Relaxed structures from a DFT study of these cases:
- (cyclopentadienyl)tris(dimethylamido)hafnium adsorbed on hydroxylated monoclinic HfO2(-111), with 2.3 terminal OH and 2.3 bridging OH per nm²
- the reaction O-H* + HfCp(NMe2)3 → O-Hf(C5H5)(NMe2)2* + HNMe2 (HfCp(NMe2)3 = (cyclopentadienyl)tris(dimethylamido)hafnium) on hydroxylated monoclinic HfO2(-111), with 2.3 terminal OH and 2.3 bridging OH per nm²
- the reaction HfCp(NMe2)3 → Hf(C5H5)(NMe2)2* + NMe2* (HfCp(NMe2)3 = (cyclopentadienyl)tris(dimethylamido)hafnium) on hydroxylated monoclinic HfO2(-111), with 2.3 terminal OH and 2.3 bridging OH per nm²
- the reaction O-H* + HfCp(NMe2)3 → O-Hf(NMe2)3* + CpH (HfCp(NMe2)3 = (cyclopentadienyl)tris(dimethylamido)hafnium) on hydroxylated monoclinic HfO2(-111), with 2.3 terminal OH and 2.3 bridging OH per nm²

They can include metastable forms and reference structures, such as a clean host or a free molecule. Learned potentials proposed many of the starting structures, and made any amorphous part.

A slab (C11H35Hf37N3O78), relaxed in r2SCAN+rVV10 with the first 45 atoms held:
164
Lattice="11.8704 0 0 -4.9449 11.0328 0 0 0 32.5" pbc="T T F"
H 5.751 0.775 6.004
H 0.148 4.439 6
H 6.411 8.122 6.001
O 6.536 0.742 6.556
O 0.933 4.409 6.553
O 7.196 8.091 6.554
H 7.313 2.317 6.789
H 1.708 5.995 6.787
H -3.897 9.674 6.787
O 7.827 3.063 7.194
O 2.221 6.74 7.193
O -3.384 10.418 7.194
O 10.59 0.437 7.717
O 4.985 4.115 7.717
O -0.62 7.793 7.717
O 4.18 0.523 7.891
O -1.425 4.201 7.891
O 4.84 7.878 7.891
O 1.743 1.992 8.309
Hf 9.5 2.307 8.263
O 8.008 5.67 8.308
Hf 3.895 5.984 8.263
O 2.403 9.348 8.307
Hf -1.71 9.662 8.263
Hf 6.26 0.164 8.485
O 8.253 0.694 8.528
Hf 3.756 2.563 8.468
Hf 0.655 3.841 8.484
O 2.648 4.372 8.528
Hf -1.849 6.241 8.467
Hf 6.92 7.519 8.484
O -2.957 8.05 8.527
Hf 4.416 9.918 8.467
Hf 0.508 0.409 8.787
Hf 6.774 4.087 8.787
Hf 1.168 7.764 8.787
O 5.817 2.116 9.188
O 0.213 5.793 9.187
O 6.478 9.47 9.187
O -0.556 2.245 9.378
O 5.71 5.923 9.378
O 0.104 9.6 9.378
O 8.502 3.201 9.728
O 2.897 6.879 9.728
O -2.708 10.556 9.728
O 3.696 2.768 10.434
O -1.903 6.445 10.435
O 4.358 10.113 10.432
O 6.612 0.147 10.784
O 1.011 3.829 10.789
O 7.272 7.503 10.795
O 0.205 0.296 10.936
O 6.471 3.986 10.946
O 0.865 7.65 10.939
Hf 5.49 1.982 11.293
Hf -0.11 5.655 11.295
Hf 6.154 9.325 11.289
Hf -0.269 2.277 11.54
Hf 0.39 9.63 11.533
O 4.222 0.412 11.611
O -1.379 4.093 11.611
Hf 5.991 5.965 11.607
O 4.883 7.767 11.619
O 9.624 1.682 11.67
Hf 8.508 3.502 11.746
O 4.021 5.355 11.693
O -1.588 9.035 11.672
Hf -2.701 10.847 11.75
Hf 2.917 7.165 11.761
Hf 8.362 0.123 11.97
Hf 2.757 3.79 11.987
Hf -2.85 7.473 11.984
O 2.431 9.14 12.347
O 1.767 1.789 12.35
O 8.04 5.48 12.352
O 7.233 1.96 12.493
O 1.635 5.629 12.519
O -3.983 9.301 12.515
O 4.548 2.995 12.845
O -1.049 6.681 12.847
O 5.222 10.356 12.837
O -0.286 2.531 13.569
O 5.985 6.238 13.641
O 0.38 9.891 13.562
O 8.811 3.523 13.909
O -2.41 10.862 13.91
O 8.021 0.008 14.046
O 3.212 7.202 13.968
O 2.422 3.646 14.078
O -3.166 7.342 14.085
Hf 1.462 1.674 14.502
Hf 7.722 5.366 14.488
Hf 2.123 9.032 14.476
O 5.596 1.394 14.766
Hf 7.592 1.93 14.779
Hf 4.488 3.21 14.813
O -0.001 5.064 14.751
Hf 2 5.588 14.802
Hf -1.102 6.878 14.808
Hf -3.618 9.275 14.802
Hf 5.164 10.59 14.786
O 6.264 8.752 14.876
O 0.252 0.091 15.004
Hf -1.259 3.469 15.032
O 6.514 3.769 14.976
O 0.911 7.436 15.028
Hf -0.602 10.817 15.02
Hf 4.965 7.18 15.248
O 9.661 1.569 15.409
O 4.06 5.218 15.397
O -1.519 8.922 15.402
O 3.904 9.103 15.482
O 3.244 1.635 15.554
O -2.336 5.336 15.575
O 0.408 2.697 16.092
O 6.773 6.346 16.126
O 1.083 10.074 16.092
H 0.941 3.461 16.469
H 7.31 7.081 16.502
H 1.602 10.831 16.469
O 7.338 1.357 16.735
O 1.743 4.873 16.72
O -3.749 8.698 16.771
H 5.648 3.98 17.149
H -2.858 8.663 17.133
H 8.18 1.281 17.194
H 4.394 2.678 17.151
H 2.563 4.719 17.215
H 2.699 8.499 17.231
H 2.444 6.788 17.607
N 4.496 7.419 17.632
H 4.649 9.536 17.692
C 5.027 3.333 17.776
C 3.045 7.666 17.845
H 6.212 8.698 17.795
H 7.684 4.788 18.051
C 5.167 8.659 18.1
H 5.7 2.64 18.297
H 7.716 7.403 18.598
N 4.185 4.098 18.679
H 2.638 2.665 18.771
H 2.846 7.959 18.881
C 7.384 5.235 18.987
Hf 4.977 5.905 19.202
H 5.111 8.759 19.197
C 7.391 6.622 19.268
C 3.345 3.181 19.435
H 2.118 5.702 19.542
H 3.955 2.409 19.927
C 6.887 4.558 20.123
H 6.741 3.492 20.216
H 2.776 3.7 20.202
C 2.315 6.16 20.514
C 6.899 6.802 20.579
H 1.724 7.085 20.565
N 3.735 6.425 20.727
C 6.58 5.526 21.106
H 6.781 7.751 21.081
H 1.93 5.482 21.287
C 3.903 7.012 22.04
H 6.163 5.322 22.08
H 3.309 7.933 22.132
H 4.94 7.267 22.238
H 3.558 6.33 22.83

A slab (C11H35Hf37N3O78), relaxed in r2SCAN+rVV10 with the first 45 atoms held:
164
Lattice="11.8704 0 0 -4.9449 11.0328 0 0 0 32.5" pbc="T T F"
H 5.751 0.775 6.004
H 0.148 4.439 6
H 6.411 8.122 6.001
O 6.536 0.742 6.556
O 0.933 4.409 6.553
O 7.196 8.091 6.554
H 7.313 2.317 6.789
H 1.708 5.995 6.787
H -3.897 9.674 6.787
O 7.827 3.063 7.194
O 2.221 6.74 7.193
O -3.384 10.418 7.194
O 10.59 0.437 7.717
O 4.985 4.115 7.717
O -0.62 7.793 7.717
O 4.18 0.523 7.891
O -1.425 4.201 7.891
O 4.84 7.878 7.891
O 1.743 1.992 8.309
Hf 9.5 2.307 8.263
O 8.008 5.67 8.308
Hf 3.895 5.984 8.263
O 2.403 9.348 8.307
Hf -1.71 9.662 8.263
Hf 6.26 0.164 8.485
O 8.253 0.694 8.528
Hf 3.756 2.563 8.468
Hf 0.655 3.841 8.484
O 2.648 4.372 8.528
Hf -1.849 6.241 8.467
Hf 6.92 7.519 8.484
O -2.957 8.05 8.527
Hf 4.416 9.918 8.467
Hf 0.508 0.409 8.787
Hf 6.774 4.087 8.787
Hf 1.168 7.764 8.787
O 5.817 2.116 9.188
O 0.213 5.793 9.187
O 6.478 9.47 9.187
O -0.556 2.245 9.378
O 5.71 5.923 9.378
O 0.104 9.6 9.378
O 8.502 3.201 9.728
O 2.897 6.879 9.728
O -2.708 10.556 9.728
O 3.7 2.768 10.434
O -1.907 6.446 10.434
O 4.36 10.125 10.434
O 6.613 0.147 10.789
O 1.008 3.825 10.784
O 7.276 7.505 10.787
O 0.205 0.298 10.94
O 6.472 3.978 10.938
O 0.863 7.656 10.939
Hf 5.493 1.977 11.296
Hf -0.114 5.654 11.294
Hf 6.15 9.333 11.293
Hf -0.268 2.278 11.545
Hf 6.001 5.956 11.545
O 4.223 0.413 11.613
O -1.383 4.09 11.609
O 4.885 7.768 11.611
Hf 0.39 9.633 11.558
O 9.627 1.68 11.686
O 4.025 5.36 11.682
O -1.588 9.036 11.683
Hf 8.51 3.497 11.756
Hf 2.906 7.174 11.752
Hf -2.696 10.85 11.751
Hf 8.359 0.119 11.987
Hf 2.757 3.8 11.981
Hf -2.85 7.468 11.989
O 1.774 1.793 12.35
O 8.033 5.472 12.36
O 2.429 9.15 12.354
O 7.236 1.952 12.505
O 1.63 5.63 12.498
O -3.978 9.307 12.511
O 4.552 3.004 12.845
O -1.058 6.676 12.846
O 5.205 10.343 12.851
O -0.271 2.557 13.571
O 5.998 6.242 13.579
O 0.378 9.897 13.589
O 8.807 3.528 13.928
O 3.201 7.194 13.917
O -2.397 10.881 13.931
O 2.426 3.667 14.072
O -3.183 7.339 14.089
O 3.088 11.017 14.083
Hf 1.479 1.692 14.496
Hf 7.739 5.368 14.531
Hf 2.125 9.032 14.506
O -0.005 5.063 14.748
O 5.597 1.389 14.764
Hf 7.593 1.925 14.815
Hf 4.498 3.215 14.806
Hf 1.987 5.603 14.806
Hf -1.108 6.883 14.81
O 6.268 8.771 14.818
Hf -3.62 9.295 14.779
Hf 5.148 10.573 14.81
O 0.237 0.115 14.952
Hf -1.257 3.466 15.039
O 6.511 3.764 14.998
Hf 5.011 7.142 15.039
O 0.906 7.443 15.003
Hf -0.599 10.829 15.079
O 9.673 1.567 15.401
O 4.055 5.245 15.408
O -1.531 8.894 15.377
O 3.261 1.688 15.561
O -2.34 5.339 15.586
O 3.916 9.008 15.561
O 0.424 2.699 16.103
O 6.671 6.367 16.065
O 1.113 10.058 16.093
H 0.939 3.45 16.504
H 1.621 10.802 16.511
O 7.332 1.332 16.743
O 1.706 5.007 16.735
O -3.727 9.013 16.813
H 6.939 6.753 16.974
H -2.785 8.962 17.068
H 11.623 0.436 17.327
H 8.122 1.269 17.288
H 2.5 4.968 17.274
H -1.044 10.649 17.413
H 4.844 9.476 17.593
H 2.302 0.325 17.797
H 7.918 5.153 18.132
H 5.561 5.496 18.203
C -1.793 10.831 18.234
C 6.359 10.992 18.243
C 5.413 9.95 18.382
H -0.309 8.644 18.545
H -2.844 6.436 18.623
N 6.987 6.994 18.634
H 4.886 7.095 18.564
C 8.043 5.998 18.826
C 5.678 6.389 18.833
H 3.681 0.493 18.907
N -2.166 9.603 18.869
Hf 7.681 8.97 19.075
C -0.984 8.921 19.37
C -0.062 0.26 19.532
H 0.685 1.006 19.761
H 8.064 5.596 19.847
C 5.316 9.627 19.76
H 5.497 6.075 19.871
H -1.269 8.018 19.91
H -0.402 9.556 20.056
H 4.686 8.864 20.193
C 6.209 10.455 20.468
N -3.643 8.369 20.989
H 6.835 6.8 21.178
H -2.341 9.989 21.323
H 6.38 10.439 21.533
C 7.442 7.46 21.794
C -2.869 9.213 21.876
H 8.081 6.83 22.432
H -2.127 8.632 22.445
H 6.758 8.001 22.475
H -3.512 9.711 22.623

A slab (C11H35Hf37N3O78), relaxed in r2SCAN+rVV10 with the first 45 atoms held:
164
Lattice="11.8704 0 0 -4.9449 11.0328 0 0 0 32.5" pbc="T T F"
H 5.751 0.775 6.004
H 0.148 4.439 6
H 6.411 8.122 6.001
O 6.536 0.742 6.556
O 0.933 4.409 6.553
O 7.196 8.091 6.554
H 7.313 2.317 6.789
H 1.708 5.995 6.787
H -3.897 9.674 6.787
O 7.827 3.063 7.194
O 2.221 6.74 7.193
O -3.384 10.418 7.194
O 10.59 0.437 7.717
O 4.985 4.115 7.717
O -0.62 7.793 7.717
O 4.18 0.523 7.891
O -1.425 4.201 7.891
O 4.84 7.878 7.891
O 1.743 1.992 8.309
Hf 9.5 2.307 8.263
O 8.008 5.67 8.308
Hf 3.895 5.984 8.263
O 2.403 9.348 8.307
Hf -1.71 9.662 8.263
Hf 6.26 0.164 8.485
O 8.253 0.694 8.528
Hf 3.756 2.563 8.468
Hf 0.655 3.841 8.484
O 2.648 4.372 8.528
Hf -1.849 6.241 8.467
Hf 6.92 7.519 8.484
O -2.957 8.05 8.527
Hf 4.416 9.918 8.467
Hf 0.508 0.409 8.787
Hf 6.774 4.087 8.787
Hf 1.168 7.764 8.787
O 5.817 2.116 9.188
O 0.213 5.793 9.187
O 6.478 9.47 9.187
O -0.556 2.245 9.378
O 5.71 5.923 9.378
O 0.104 9.6 9.378
O 8.502 3.201 9.728
O 2.897 6.879 9.728
O -2.708 10.556 9.728
O 3.7 2.775 10.436
O -1.909 6.434 10.431
O 4.357 10.107 10.433
O 6.614 0.149 10.782
O 1.011 3.829 10.79
O 7.267 7.5 10.798
O 0.205 0.297 10.936
O 6.469 3.985 10.949
O 0.864 7.651 10.935
Hf 5.492 1.982 11.293
Hf -0.11 5.654 11.289
Hf 6.152 9.327 11.291
Hf -0.27 2.276 11.542
Hf 0.389 9.631 11.535
O 4.223 0.416 11.601
O -1.379 4.091 11.622
Hf 5.992 5.963 11.625
O 4.888 7.764 11.634
O 9.623 1.68 11.667
Hf 8.507 3.498 11.745
O 4.024 5.356 11.705
O -1.591 9.039 11.669
Hf -2.697 10.853 11.745
Hf 2.919 7.171 11.761
Hf 8.362 0.119 11.972
Hf 2.757 3.789 11.989
Hf -2.853 7.472 11.974
O 1.772 1.794 12.346
O 2.426 9.141 12.343
O 8.038 5.47 12.36
O 7.232 1.956 12.498
O 1.637 5.633 12.513
O -3.98 9.308 12.51
O -1.046 6.7 12.819
O 5.224 10.355 12.84
O 4.549 2.995 12.855
O -0.284 2.509 13.57
O 0.38 9.909 13.56
O 6 6.224 13.673
O 8.794 3.512 13.913
O -2.403 10.881 13.906
O 3.205 7.213 13.967
O 3.078 11.027 14.043
O 2.41 3.642 14.085
O -3.178 7.337 14.065
Hf 1.472 1.67 14.5
Hf 7.72 5.343 14.503
Hf 2.113 9.033 14.483
O -0.017 5.059 14.692
O 5.605 1.392 14.772
Hf 7.599 1.912 14.781
Hf 4.49 3.207 14.817
Hf 1.996 5.601 14.773
Hf -1.112 6.885 14.772
Hf -3.613 9.278 14.768
Hf 5.162 10.577 14.795
O 6.261 8.736 14.855
O 0.256 0.082 15.006
Hf -1.262 3.468 15.019
O 0.896 7.434 15.012
Hf -0.598 10.823 15.034
O 6.518 3.756 15.05
Hf 4.956 7.195 15.269
O 9.672 1.559 15.391
O 4.043 5.216 15.367
O -1.524 8.926 15.367
O -2.327 5.344 15.515
O 3.888 9.09 15.497
O 3.259 1.654 15.565
O 0.417 2.702 16.088
O 1.069 10.05 16.092
O 6.809 6.346 16.224
H 0.969 3.428 16.47
H 7.369 7.15 16.451
H 1.606 10.794 16.482
O 7.376 1.234 16.709
O 1.697 5.04 16.73
O -3.745 8.617 16.699
H -2.874 8.557 17.1
H 8.216 1.131 17.166
H 0.908 5.359 17.177
H 5.967 2.772 17.408
H 3.644 4.275 17.408
H 2.849 8.203 17.457
H 4.738 9.526 17.536
H 9.766 4.055 17.619
H -2.096 6.443 17.634
N 4.814 7.4 17.613
H 2.923 6.445 17.716
H 6.379 8.854 17.718
C 3.384 7.394 17.972
C 5.337 8.733 18.005
H 8.304 3.17 18.087
C 5.533 3.351 18.21
C 4.34 4.108 18.214
C 8.96 3.989 18.379
N 8.249 5.238 18.474
Hf 6.228 5.743 18.537
C -2.668 6.325 18.571
H -3.165 7.271 18.797
H 3.224 7.575 19.043
H 5.261 8.889 19.082
H 9.469 3.719 19.319
H -1.933 6.144 19.372
C 6.097 3.435 19.51
C 4.175 4.658 19.507
H 7.008 2.963 19.84
H 3.364 5.298 19.817
C 5.255 4.234 20.308
N 6.526 6.823 20.274
H 4.529 7.515 20.361
H 8.387 5.987 20.817
C 5.407 7.403 20.992
C 7.573 6.562 21.246
H 5.425 4.497 21.341
H 5.657 8.396 21.394
H 7.979 7.5 21.653
H 5.115 6.776 21.851
H 7.18 5.992 22.105

A slab (C11H35Hf37N3O78), relaxed in r2SCAN+rVV10 with the first 45 atoms held:
164
Lattice="11.8704 0 0 -4.9449 11.0328 0 0 0 32.5" pbc="T T F"
H 5.751 0.775 6.004
H 0.148 4.439 6
H 6.411 8.122 6.001
O 6.536 0.742 6.556
O 0.933 4.409 6.553
O 7.196 8.091 6.554
H 7.313 2.317 6.789
H 1.708 5.995 6.787
H -3.897 9.674 6.787
O 7.827 3.063 7.194
O 2.221 6.74 7.193
O -3.384 10.418 7.194
O 10.59 0.437 7.717
O 4.985 4.115 7.717
O -0.62 7.793 7.717
O 4.18 0.523 7.891
O -1.425 4.201 7.891
O 4.84 7.878 7.891
O 1.743 1.992 8.309
Hf 9.5 2.307 8.263
O 8.008 5.67 8.308
Hf 3.895 5.984 8.263
O 2.403 9.348 8.307
Hf -1.71 9.662 8.263
Hf 6.26 0.164 8.485
O 8.253 0.694 8.528
Hf 3.756 2.563 8.468
Hf 0.655 3.841 8.484
O 2.648 4.372 8.528
Hf -1.849 6.241 8.467
Hf 6.92 7.519 8.484
O -2.957 8.05 8.527
Hf 4.416 9.918 8.467
Hf 0.508 0.409 8.787
Hf 6.774 4.087 8.787
Hf 1.168 7.764 8.787
O 5.817 2.116 9.188
O 0.213 5.793 9.187
O 6.478 9.47 9.187
O -0.556 2.245 9.378
O 5.71 5.923 9.378
O 0.104 9.6 9.378
O 8.502 3.201 9.728
O 2.897 6.879 9.728
O -2.708 10.556 9.728
O 3.695 2.758 10.434
O -1.908 6.427 10.433
O 4.36 10.127 10.433
O 6.613 0.152 10.788
O 1.003 3.822 10.8
O 7.273 7.503 10.781
O 0.205 0.308 10.947
O 6.468 3.973 10.936
O 0.865 7.651 10.936
Hf 5.493 1.978 11.293
Hf -0.112 5.648 11.291
Hf 6.153 9.335 11.289
Hf 5.993 5.952 11.533
Hf 0.39 9.631 11.541
O 4.225 0.414 11.623
Hf -0.272 2.285 11.626
O -1.375 4.086 11.639
O 4.882 7.771 11.601
O 9.631 1.678 11.702
O 4.013 5.362 11.67
Hf 2.907 7.178 11.746
O -1.59 9.036 11.666
Hf -2.703 10.855 11.745
Hf 8.524 3.491 11.761
Hf 8.36 0.112 11.984
Hf 2.754 3.793 11.98
Hf -2.849 7.474 11.97
O 8.031 5.462 12.342
O 2.43 9.151 12.345
O 1.77 1.793 12.365
O 7.245 1.955 12.51
O 1.626 5.629 12.513
O -3.98 9.312 12.496
O 4.557 3.024 12.826
O -1.042 6.679 12.838
O 5.214 10.353 12.847
O 5.983 6.232 13.558
O 0.37 9.86 13.566
O -0.269 2.539 13.679
O 3.201 7.206 13.908
O -2.426 10.869 13.915
O 8.81 3.529 13.965
O -3.191 7.351 14.039
O 2.426 3.654 14.075
O 3.077 10.999 14.074
Hf 1.455 1.664 14.512
Hf 7.716 5.354 14.477
Hf 2.123 9.033 14.506
O 5.591 1.374 14.667
Hf 7.589 1.918 14.779
Hf 4.498 3.199 14.785
Hf 1.993 5.602 14.765
Hf -1.104 6.903 14.791
O 6.261 8.748 14.764
Hf -3.615 9.268 14.777
Hf 5.15 10.559 14.804
O -0.004 5.058 14.853
O 6.503 3.755 15.007
Hf 5.005 7.144 15.031
O 0.915 7.437 15.004
Hf -0.601 10.822 15.02
O 0.245 0.08 15.068
Hf -1.311 3.523 15.261
O 9.633 1.548 15.387
O 4.082 5.248 15.366
O -1.547 8.912 15.385
O 3.279 1.658 15.528
O -2.379 5.413 15.486
O 3.92 9.016 15.565
O 6.675 6.374 16.088
O 1.054 10.051 16.079
O 0.542 2.674 16.241
H 1.103 3.483 16.452
H 7.212 7.118 16.477
H 1.553 10.838 16.457
O 7.17 1.26 16.693
O 1.861 4.951 16.7
O -3.833 8.593 16.708
H 2.737 4.887 17.09
H 9.54 0.512 17.237
H -2.988 8.496 17.157
H 7.831 1.15 17.377
H 8.449 2.934 17.546
H 8.5 4.697 17.511
H -1.456 5.888 17.482
H 3.489 2.79 17.648
N -1.463 3.761 17.604
H 6.875 10.123 17.588
H 3.481 0.389 17.698
H 0.144 5.163 17.767
C 8.973 3.804 17.935
C -0.915 5.083 18
C 10.087 0.389 18.157
H -2.89 10.544 18.278
C 6.35 10.715 18.326
C 2.707 0.357 18.488
N 1.979 1.601 18.539
Hf -0.027 2.117 18.561
C 2.923 2.702 18.589
H 2.416 3.649 18.788
H 8.783 3.844 19.015
H -1.048 5.266 19.067
H 3.252 0.158 19.426
C 9.751 1.004 19.389
H 3.663 2.553 19.39
H 8.891 1.628 19.581
C 6.761 10.897 19.67
H -4.215 10.499 20.121
C 10.75 0.666 20.324
N 0.225 3.217 20.292
H 10.084 3.87 20.351
H 2.105 2.44 20.856
C -0.904 3.804 20.985
C 1.264 2.98 21.278
H -0.677 4.818 21.344
H 10.794 0.992 21.352
H 1.63 3.927 21.702
H -1.183 3.21 21.872
H 0.877 2.386 22.124

A slab (C11H35Hf37N3O78), relaxed in r2SCAN+rVV10 with the first 45 atoms held:
164
Lattice="11.8704 0 0 -4.9449 11.0328 0 0 0 32.5" pbc="T T F"
H 5.751 0.775 6.004
H 0.148 4.439 6
H 6.411 8.122 6.001
O 6.536 0.742 6.556
O 0.933 4.409 6.553
O 7.196 8.091 6.554
H 7.313 2.317 6.789
H 1.708 5.995 6.787
H -3.897 9.674 6.787
O 7.827 3.063 7.194
O 2.221 6.74 7.193
O -3.384 10.418 7.194
O 10.59 0.437 7.717
O 4.985 4.115 7.717
O -0.62 7.793 7.717
O 4.18 0.523 7.891
O -1.425 4.201 7.891
O 4.84 7.878 7.891
O 1.743 1.992 8.309
Hf 9.5 2.307 8.263
O 8.008 5.67 8.308
Hf 3.895 5.984 8.263
O 2.403 9.348 8.307
Hf -1.71 9.662 8.263
Hf 6.26 0.164 8.485
O 8.253 0.694 8.528
Hf 3.756 2.563 8.468
Hf 0.655 3.841 8.484
O 2.648 4.372 8.528
Hf -1.849 6.241 8.467
Hf 6.92 7.519 8.484
O -2.957 8.05 8.527
Hf 4.416 9.918 8.467
Hf 0.508 0.409 8.787
Hf 6.774 4.087 8.787
Hf 1.168 7.764 8.787
O 5.817 2.116 9.188
O 0.213 5.793 9.187
O 6.478 9.47 9.187
O -0.556 2.245 9.378
O 5.71 5.923 9.378
O 0.104 9.6 9.378
O 8.502 3.201 9.728
O 2.897 6.879 9.728
O -2.708 10.556 9.728
O 3.697 2.764 10.435
O -1.904 6.441 10.433
O 4.357 10.115 10.434
O 6.613 0.146 10.786
O 1.009 3.827 10.789
O 7.27 7.505 10.794
O 0.203 0.296 10.936
O 6.47 3.981 10.945
O 0.867 7.653 10.938
Hf 5.493 1.98 11.295
Hf -0.111 5.655 11.294
Hf 6.151 9.328 11.291
Hf -0.27 2.275 11.541
Hf 0.391 9.629 11.539
O 4.224 0.413 11.618
O -1.379 4.091 11.62
Hf 5.991 5.961 11.601
O 4.885 7.767 11.621
O 9.623 1.679 11.667
Hf 8.508 3.496 11.746
O 4.019 5.356 11.685
O -1.589 9.038 11.67
Hf -2.7 10.849 11.748
Hf 2.918 7.17 11.759
Hf 8.36 0.121 11.98
Hf 2.759 3.79 11.982
Hf -2.85 7.474 11.978
O 1.767 1.789 12.349
O 8.041 5.476 12.346
O 2.433 9.143 12.355
O 7.232 1.955 12.498
O 1.64 5.633 12.509
O -3.984 9.304 12.514
O 4.555 3.005 12.849
O -1.048 6.693 12.834
O 5.216 10.353 12.846
O -0.294 2.509 13.571
O 5.973 6.21 13.633
O 0.384 9.889 13.568
O 8.797 3.513 13.914
O -2.414 10.865 13.911
O 3.219 7.209 13.969
O 8.022 0.001 14.063
O 2.418 3.642 14.073
O -3.168 7.34 14.074
Hf 1.46 1.673 14.501
Hf 7.722 5.359 14.482
Hf 2.129 9.033 14.494
O -0.009 5.057 14.695
O 5.598 1.388 14.756
Hf 7.587 1.929 14.803
Hf 4.49 3.207 14.814
Hf 1.994 5.59 14.777
Hf -1.104 6.875 14.795
Hf -3.621 9.276 14.789
Hf 5.154 10.585 14.8
O 6.253 8.753 14.86
O 0.249 0.09 15.014
Hf -1.262 3.47 15.026
O 6.508 3.767 15.037
O 0.906 7.438 15.015
Hf -0.603 10.815 15.022
Hf 4.975 7.164 15.243
O 9.653 1.568 15.424
O 4.047 5.208 15.408
O -1.526 8.921 15.393
O 3.254 1.637 15.55
O 3.897 9.097 15.541
O -2.329 5.335 15.561
O 0.412 2.711 16.088
O 6.806 6.384 16.071
O 1.076 10.068 16.106
H 7.342 7.126 16.437
H 0.928 3.492 16.452
H 1.589 10.826 16.486
O 1.664 4.943 16.689
O 7.305 1.369 16.757
O -3.755 8.688 16.757
H -2.868 8.649 17.13
H 2.52 6.935 17.168
H 8.128 1.324 17.251
H 2.44 4.886 17.268
H 3.261 2.827 17.548
H 4.968 3.346 17.633
N 4.579 7.336 17.597
H 7.073 4.447 17.663
H 2.845 8.583 17.735
C 3.127 7.534 17.844
H 6.313 8.573 17.77
H 4.758 9.428 17.943
C 4.054 3.181 18.217
C 5.3 8.501 18.162
H 7.755 6.949 18.37
C 7.024 4.86 18.659
H 4.268 2.354 18.911
N 3.647 4.39 18.914
H 2.804 7.226 18.859
H 1.632 3.75 18.985
C 7.367 6.185 19.023
Hf 4.865 5.992 19.306
H 5.382 8.464 19.27
C 2.415 4.125 19.654
C 6.572 4.198 19.822
H 6.234 3.174 19.874
H 2.047 5.034 20.129
H 2.574 3.365 20.434
C 7.128 6.337 20.408
H 3.511 8.767 20.365
C 6.638 5.108 20.902
N 3.912 6.775 20.945
H 7.283 7.236 20.987
C 3.467 8.122 21.242
H 2.427 8.122 21.599
H 4.033 4.904 21.916
H 6.356 4.905 21.923
H 4.08 8.587 22.03
C 3.785 5.946 22.13
H 2.75 5.958 22.501
H 4.433 6.291 22.95
